First-principles data

Task: estimate the r2SCAN+rVV10 result for KOs2O6 in Fd-3m.
Answer: Os spin magnetic moment ms 0.65 μB